{"compound": "ScCu2Zn5", "space_group": "Immm", "method": "DFT (r2SCAN)", "width of the hyperbolic frequency range [eV]": 0.00, "mean ε2 over 800–2500 nm (interband only, no Drude term)": 37}
{"compound": "SrCaPd", "space_group": "P21/m", "method": "r2SCAN+rVV10", "E_f [eV atom⁻¹]": -0.46}
{"compound": "rubidium hexafluoroplatinate(IV)", "space_group": "P-3m1", "method": "DFT (r2SCAN)", "K/G": 1.97, "longitudinal elastic wave velocity (vl) [km/s]": 3.01, "shear wave velocity [km/s]": 1.66, "average sound velocity [km/s]": 1.85, "θD [K]": 217, "glass limit of κ_lat [W/(m K)]": 0.55}
{"compound": "LaGaZrO5", "space_group": "C2/c", "method": "hybrid DFT (HSE06)", "calculated band gap [eV]": 5.87}
{"compound": "Y3BSe2", "space_group": "Fddd", "method": "DFT (r2SCAN)", "mean Y Bader volume [Å³]": 15.7, "mean B Bader volume [Å³]": 26.3, "mean Se Bader volume [Å³]": 31.5}
{"compound": "LaPdAuAl2", "space_group": "P4/nmm", "method": "DFT (r2SCAN)", "lightness (L*)": 78, "colour parameter a*": 1, "CIELAB b*": 4, "chroma C*": 4}
{"compound": "HgZnPdF6", "space_group": "P-31c", "method": "hybrid DFT (HSE06)", "calculated direct gap Eg^dir [eV]": 3.19}
{"compound": "KNaTl2O2", "space_group": "Cm", "method": "DFT (r2SCAN)", "mean atomic volume [Å^3/atom]": 22.0}
{"compound": "Rb4I3Br", "space_group": "Cmmm", "method": "r2SCAN+rVV10", "splitting of the top two valence bands [eV]": 0.00}
{"compound": "LiFePtO4", "space_group": "Imma", "method": "r2SCAN+U", "∂Eg/∂p [meV/GPa]": -1.8, "calculated band gap volume deformation potential [eV]": 0.21, "calculated direct band gap deformation potential ∂Eg,dir/∂ln V [eV]": 0.16, "volume dependence of the magnetic moment, ∂ln m/∂ln V": 0.01, "bulk modulus B [GPa]": 120}
{"compound": "Sc3PtZn3Si2", "space_group": "P-62m", "method": "DFT (r2SCAN)", "absolute value of the nuclear quadrupole coupling constant of zinc [MHz]": 10.8, "highest nuclear quadrupole resonance frequency of zinc [MHz]": 3.03, "principal component of the electric field gradient at the silicon site [×10²¹ V/m²]": -2.15, "asymmetry parameter of the electric field gradient at Si": 0.00}
{"compound": "Am2Bi", "space_group": "I4/mmm", "method": "r2SCAN+rVV10", "volume-normalised absorption cross-section of a small spherical particle in water over 400–700 nm [μm²/μm³]": 14, "volume-normalised absorption cross-section of a small spherical particle in water over 700–1350 nm [μm²/μm³]": 9.5}